Calculated properties

* HfO2 in #29, carbon replacing oxygen neighboring lanthanum replacing hafnium (CO–LaHf), charge 0, spin 1/2, on the O site with 4 Hf at a mean 2.18 Å, about C1 symmetry, nucleus: Hf with 6 O at 1.99 to 2.30 Å and 1 C at 2.17 Å, 2.17 Å from the atom with the most spin: r²SCAN on HSE06 geometries (remark: the electron may be partly the host's own) net spin on the atom (in its Voronoi cell) 0.021 electrons
* 4H-SiC, sulfur replacing silicon (SSi), 4H polytype, charge -1, spin 1/2, on the quasi-cubic site of Si, about Cs symmetry, nucleus: Si with 4 C at 1.88 to 1.89 Å, 1.88 Å from the atom with the most spin, mean of 2 alike: r²SCAN on HSE06 geometries net spin on the atom (in its Voronoi cell) 0.015 electrons